Calculated properties

rev-vdW-DF2 gives an adsorbed In monomer on ML 1T-HfS2 (remark: the same calculation in r2SCAN+rVV10 missed its lab check on barriers) a hopping diffusion barrier E_hop along the lowest-barrier direction of 0.093 eV.

r²SCAN+rVV10 gives a single Ta adatom on Ir(111) with both in-plane lattice constants reduced by 1.5% (remark: not checked against measurements) a hopping diffusion barrier E_hop along the lowest-barrier direction of 0.546 eV.

RPBE gives an individual Si atom on the (100) surface of Pt (remark: the same calculation in r2SCAN+rVV10 missed its lab check on barriers) a hopping diffusion barrier E_hop along the lowest-barrier direction of 1.458 eV.

GGA-PBEsol predicts that an individual Pt atom on the (111) surface of Au (remark: the same calculation in r2SCAN+rVV10 missed its lab check on barriers) has a hopping diffusion barrier E_hop along the lowest-barrier direction of 0.173 eV.